DFT results

Within r2SCAN+rVV10, the band of the antisymmetric Si-O stretch of O bonded to two Si (one mode per cell) at the reacting site after the step Si-O-H* + HfCl4 → Si-O-HfCl3* + HCl (earlier: SiCl4 binds at O-H and loses Cl as HCl, then H2O replaces the grafted group's Cl with OH, releasing HCl (three times)) on hydroxylated (101) face of α-cristobalite SiO₂ with 4.9 OH nm⁻² present as single silanols (1.6 nm² cell) (remark: such values missed their lab check in r2SCAN+rVV10; the product may have lower forms) is found to have a harmonic wavenumber of 1194 cm-1 and a harmonic wavenumber with D in place of H of 1192 cm-1.